At the HSE level, zirconium-site titanium complexed with zirconium-site magnesium in m-ZrO2 (in its lowest form at each charge) (remark: not checked against measurements) shows a relaxation volume (charge 0) of -5.6 Å³, a slope of the formation energy with tensile biaxial strain in the (001) plane (charge 0) of 118 meV/% and a slope of the formation energy with tensile strain under uniaxial stress along [100] (charge 0) of -4 meV/%.
At the r²SCAN level, Cl on O's site next to F on O's site in alpha-Al2O3 (space group R-3c) (in its lowest form at each charge) (remark: the pair may not be bound; not checked against measurements) shows a relaxation volume (charge +2, Fermi level at the valence band top) of 15.7 Å³, a relaxation volume (charge +2, Fermi level at the conduction band bottom) of 31.6 Å³, a slope of the formation energy with tensile biaxial strain in the (001) plane (charge +2, Fermi level at the valence band top) of -140 meV/%, a slope of the formation energy with tensile strain under uniaxial stress along [100] (charge +2, Fermi level at the valence band top, minimum over orientations) of -93 meV/% and a slope of the formation energy with tensile strain under uniaxial stress along [100] (charge +2, Fermi level at the valence band top, maximum over orientations) of -26 meV/%.
According to r²SCAN, interstitial Au in rutile GeO2 (space group P42/mnm) (in the lowest form on its migration path) (remark: not checked against measurements) has a relaxation volume (charge +1, Fermi level at the valence band top) of 25.4 Å³ and a relaxation volume (charge +1, Fermi level at the conduction band bottom) of 33.6 Å³.
At the r²SCAN level, the aluminum vacancy complexed with aluminum-site magnesium in rhombohedral AlLaO3 (space group R-3c) (in its lowest form at each charge) (remark: rough, as the host's stress is far from linear; the pair may not be bound; not checked against measurements) shows a relaxation volume (charge -4, Fermi level at the valence band top) of 17.4 Å³, a relaxation volume (charge -4, Fermi level at the conduction band bottom) of 21.2 Å³, a slope of the formation energy with tensile biaxial strain in the (001) plane (charge -4, Fermi level at the valence band top) of -321 meV/%, a slope of the formation energy with tensile strain under uniaxial stress along [100] (charge -4, Fermi level at the valence band top, minimum over orientations) of -103 meV/% and a slope of the formation energy with tensile strain under uniaxial stress along [100] (charge -4, Fermi level at the valence band top, maximum over orientations) of -56 meV/%.
According to HSE, an interstitial potassium atom in InP (in the lowest form on its migration path) (remark: the same calculation in r2SCAN missed its lab check) has a relaxation volume (charge +1, Fermi level at the valence band top) of 26.1 Å³ and a relaxation volume (charge +1, Fermi level at the conduction band bottom) of 40.3 Å³.
According to r²SCAN, an additional atom of silicon in CoSi (space group P213) (having taken the site of one Co, which it pushed off) has a relaxation volume (216-site supercell) of 20.8 Å³, a distance from the defect atom to the nearest Co atom of 2.04 Å and a Bader charge of the Si defect atom of 0.73 e.
According to HSE, interstitial Au in wurtzite BeO (space group P63mc) (in the lowest form on its migration path) (remark: a rival form or path lies close; not checked against measurements) has a relaxation volume (charge +1, Fermi level at the valence band top) of 25.3 Å³ and a relaxation volume (charge +1, Fermi level at the conduction band bottom) of 33.3 Å³.
According to DD-r2SCAN, a nitrogen interstitial complexed with gallium-site iron in GaN (in its lowest form at each charge) (remark: not checked against measurements) has a relaxation volume (charge -1, Fermi level at the valence band top) of 10.4 Å³, a relaxation volume (charge -1, Fermi level at the conduction band bottom) of 4.3 Å³, a slope of the formation energy with tensile biaxial strain in the (001) plane (charge -1, Fermi level at the valence band top) of -211 meV/%, a slope of the formation energy with tensile strain under uniaxial stress along [100] (charge -1, Fermi level at the valence band top, minimum over orientations) of -108 meV/% and a slope of the formation energy with tensile strain under uniaxial stress along [100] (charge -1, Fermi level at the valence band top, maximum over orientations) of -53 meV/%.
At the HSE level, hafnium-site tantalum complexed with hafnium-site lanthanum in m-HfO2 (in its lowest form at each charge) (remark: not checked against measurements) shows a relaxation volume (charge -1, Fermi level at the valence band top) of 11.9 Å³ and a relaxation volume (charge -1, Fermi level at the conduction band bottom) of 11.9 Å³.
At the GGA-PBEsol level, an interstitial tin atom in MgO (in the lowest form on its migration path) (remark: not checked against measurements) shows a relaxation volume (charge +2, Fermi level at the valence band top) of 39.5 Å³ and a relaxation volume (charge +2, Fermi level at the conduction band bottom) of 59.0 Å³.
At the HSE level, tin-site zinc complexed with oxygen-site nitrogen in rutile SnO2 (in its lowest form at each charge) (remark: not checked against measurements) shows a relaxation volume (charge +3, Fermi level at the valence band top) of 8.6 Å³, a relaxation volume (charge +3, Fermi level at the conduction band bottom) of 35.0 Å³, a slope of the formation energy with tensile biaxial strain in the (001) plane (charge +3, Fermi level at the valence band top) of -141 meV/%, a slope of the formation energy with tensile strain under uniaxial stress along [100] (charge +3, Fermi level at the valence band top, minimum over orientations) of -47 meV/% and a slope of the formation energy with tensile strain under uniaxial stress along [100] (charge +3, Fermi level at the valence band top, maximum over orientations) of -11 meV/%.
According to r²SCAN, indium-site zinc complexed with indium-site magnesium in bixbyite In2O3 (space group Ia-3) (in its lowest form at each charge) (remark: the pair may not be bound; not checked against measurements) has a relaxation volume (charge -2, Fermi level at the valence band top) of -7.0 Å³, a relaxation volume (charge -2, Fermi level at the conduction band bottom) of -17.8 Å³, a slope of the formation energy with tensile biaxial strain in the (001) plane (charge -2, Fermi level at the valence band top, minimum over orientations) of 71 meV/%, a slope of the formation energy with tensile biaxial strain in the (001) plane (charge -2, Fermi level at the valence band top, maximum over orientations) of 75 meV/%, a slope of the formation energy with tensile strain under uniaxial stress along [110] (charge -2, Fermi level at the valence band top, minimum over orientations) of 20 meV/% and a slope of the formation energy with tensile strain under uniaxial stress along [110] (charge -2, Fermi level at the valence band top, maximum over orientations) of 31 meV/%.